Calculated properties

When Pb$_{2}$Bi$_{2}$Te$_{5}$(10$\bar{1}$0) [#164] (terminated by Te (out of BiTe$_{2}$) over BiTe (out of BiTe$_{2}$) and Pb$_{2}$Te) is calculated with r2SCAN+rVV10, the isotropic part of the surface stress tensor (positive for tension) is 0.6 N/m.

We ran r2SCAN on the (110) surface of TbCu4In [F-43m] (ending in 2 Cu over TbCu2In) and found that its electron work function is 4.33 eV.